Simulation summary

β-cobalt pyroarsenate in C2/m, (110) facet, 9.9 Å film by PBEsol => net moment 0.55 μB per atom
V2Pt3S3Se7 in Cm, 2D sheet, 2 layers by PBEsol => net moment 0.12 μB per atom